Cd5S3SeTe (No. 160) by SevenNet-l3i5 (machine-learned potential) -> Hill shear modulus 23.94 GPa, E_VRH 63.84 GPa, stiffness matrix element C11 93.41 GPa, stiffness matrix element C12 49.26 GPa, stiffness matrix element C13 47.81 GPa, stiffness matrix element C33 97.65 GPa
Ag3C (P6322) by PET-OMat-S (machine-learned potential) -> Hill shear modulus 21.41 GPa, E_VRH 59.45 GPa, stiffness matrix element C11 122.9 GPa, stiffness matrix element C12 81.92 GPa, stiffness matrix element C13 74.61 GPa, stiffness matrix element C33 99.87 GPa